DFT results

Compound & System & expt. & Method & Computed minimum direct energy gap [eV] \\
\hline
pyrite-type germanium dioxide & - & GeO2 (rutile, P42/mnm): band gap 4.68 eV & HSE06 & 2.897 \\
InSe (indium monoselenide) & isolated sheet, uniaxially strained in-plane by -1.2%, normal to a shortest lattice vector & - & PBEsol & 1.604 \\